DFT results

Co3Sr/HfSiO4 interface; DFT (r2SCAN) (remark: a learned potential made the glass; this method failed a lab check: effective work function on HfO₂); effective metal work function 3.69 eV
film of Co2FeAl(111) on TlInS2(0001); r2SCAN+rVV10 with HSE06 band edges (remark: this method failed a lab check: a barrier's change between two metals on one substrate); φBn -0.407 eV; φBp 1.19 eV
Nb0.6Ge0.4O2.3/4H-SiC; r2SCAN with hybrid band edges (remark: a learned potential made the glass; this method failed a lab check: barrier for electrons); conduction band offset (barrier for electrons) 0.303 eV
B6O(01-12) on Ta3N5(110); r2SCAN+rVV10; W_sep 2.38 J m-2; shortest distance across the interface 1.48 Å; interfacial dipole energy 0.707 eV
Sn(100) on PdSb2(110); r2SCAN+rVV10; W_sep 1.53 J m-2; shortest distance across the interface 2.65 Å; contact potential difference Φ(film) − Φ(substrate) -0.359 eV
Na4OI2(001) on Si(110), coincidence cell 3; r2SCAN+rVV10; W_sep 0.289 J m-2; shortest distance across the interface 3.07 Å; interfacial dipole energy -0.834 eV
bilayer with MoSe2 on top of CdPSe3; r2SCAN+rVV10 with HSE06 band edges (remark: this method failed a lab check: barrier for holes); band offset VBM(bottom layer) − VBM(top layer) -0.607 eV
film of Mo(110) on Tl2O(0001); r2SCAN+rVV10 with HSE06 band edges (remark: this method failed a lab check: a barrier's change between two metals on one substrate); φBn -0.248 eV; φBp 1.21 eV
CaSb2O6(10-11)/ZnO(10-10) heterojunction; r2SCAN+rVV10 with HSE06 band edges; band offset VBM(film) − VBM(substrate) -1.49 eV; band offset CBM(film) − CBM(substrate) 0.791 eV
Fm-3m Cu(110) on Ia-3 Sc2O3(110); r2SCAN+rVV10; shortest distance across the interface 1.93 Å; interfacial dipole energy 1.81 eV
R-3m TlSbTe2(0001) on F-43m GaAs(111)A, fit 2; r2SCAN+rVV10; W_sep 0.499 J m-2; shortest distance across the interface 2.85 Å; interfacial dipole energy -0.775 eV
TiAl(110) on LaCuOSe(102); r2SCAN+rVV10 (remark: this method failed a lab check: work of separation); W_sep 1.68 J m-2